## inverse spinel NiFe2O4 in Imma
optB88-vdW results
V/N: 10.2 Å3/atom

## barium nickel tantalate in P3̄m1, #164
DFT-PBEsol results
site-resolved spin magnetic moment of Ni: 1.58 Bohr magnetons